Computed values

When Mg2ZnTeO6 (No. 146) is calculated with DFT (r2SCAN), the electron effective mass is 0.39 m_e.
When C19H15OP (No. 2) is calculated with r²SCAN+rVV10, the electron effective mass is 10.00 m_e.